Sb4S3Te3, Cl substituting for S (5-fold site) in a sheet, 1 in 6 / DFT (PBE) (remark: doubtful) / electron work function: 4.1 eV
enargite-type Cu3PS4, neutral Cu_P center, pure-element reservoirs, 32-atom supercell / DFT (PBE) / defect formation energy: 1.2 eV
MoW2S4Se2, P_Se center (next to 2 Mo and 1 W) in a sheet, on 1 of 6 sublattice sites / DFT (LDA) (remark: doubtful) / total spin moment per cell: 0.220 μB / maximum spin magnetic moment on a single atom: 0.020 μB
Ta2HfSi9C12 in P31m / PET-OMat-S (machine-learned potential) / V/N: 12 Å³/atom
NiIrLaAs2 (100) surface in P4/nmm, 4.4 Å thick layer / DFT (r2SCAN) / electron work function: 3.8 eV
MnP-type IrSi (100) surface in Pnma, 16.7 Å thick layer / DFT (PBE) / surface energy: 2.5 J/m2
WMoO6 in Pmc21, sheet, 3 layers / DFT (PBE) (remark: doubtful: the gap is so narrow that the bands may be crossed or inverted) / calculated bandgap energy: 0.1 eV
marcasite-type RuAs2 (100) surface in Pnnm, 5.4 Å thick layer / DFT (PBEsol) / electron work function: 4.8 eV